Simulation summary

GGA-PBEsol predicts that LuGe2 in Cmmm (-2% biaxial strain in the (100) plane) has a density of states within about 0.2 eV of the Fermi energy of 0.329 states/eV per atom, a ΔE vs. the undeformed cell of 6.855 meV per atom and a mean in-plane stress (negative in compression) of -3.048 GPa.

GGA-PBE predicts that PtSrSb in #187 (-0.75% biaxial strain parallel to (0001)) has a density of states within about 0.2 eV of the Fermi energy of 0.509 states/eV per atom, a Fermi velocity averaged over the Fermi surface of 6.012 10⁵ m/s, a ΔE vs. the undeformed cell of 1.813 meV per atom and a mean in-plane stress (negative in compression) of -1.396 GPa.

GGA-PBEsol gives CdAg7 in #65 (-1% biaxial strain parallel to (010)) a density of states within about 0.2 eV of the Fermi energy of 0.272 states/eV per atom and a mean in-plane stress (negative in compression) of -1.303 GPa.

GGA-PBE gives a sheet of RuIrCl6 (uniaxially strained by +2% along a shortest lattice vector) a density of states within about 0.2 eV of the Fermi energy of 0.893 states/eV per atom, a spin polarisation near the Fermi level of -95.30 %, a maximum local spin moment of 0.690 Bohr magnetons, a ΔE vs. the undeformed cell of 0.998 meV per atom and a uniaxial stress (tension positive) of 0.554 N/m.